Computed values

Task: estimate the DFT-r2SCAN result for the Feᵢ defect in 4H-CSi.
Answer: distance from the Fe atom to its nearest neighbour, Si (charge +2) 2.10 Å, distance from the Fe atom to its nearest neighbour, C (charge 0) 1.85 Å, distance from the Fe atom to its nearest neighbour, C (charge -1) 1.94 Å and distance from the Fe atom to its nearest neighbour, C (charge -2) 2.02 Å

Task: estimate the DFT-HSE06 result for interstitial Fe in FeSi-type RuSi in P213 (remark: this charge state isn't settled).
Answer: distance from the Fe atom to its nearest neighbour, Si (charge +1) 2.08 Å, distance from the Fe atom to its nearest neighbour, Si (charge 0) 2.09 Å, distance from the Fe atom to its nearest neighbour, Si (charge -1) 2.10 Å and distance from the Fe atom to its nearest neighbour, Si (charge -3) 2.11 Å